At the DFT-LDA level, Mg2 Sc1 Zn1 (100) (I4/mmm) (9.0 Å thick) shows a work function of 3.81 eV.